the reaction Ru(cymene)(chd)* → Ru(cymene)* + chd* on Ru(10-15), chd: 1,3-cyclohexadiene, cymene: p-cymene; optB88-vdW//rev-vdW-DF2 (remark: this method puts whole depositions too far uphill); energy change of the surface reaction, each species adsorbed on its own -0.81 eV
SiBr3CH3* → SiBr3* + CH3* on Mo(110); optB88-vdW//rev-vdW-DF2 (remark: not checked against measurements); energy change of the surface reaction, each species adsorbed on its own -0.85 eV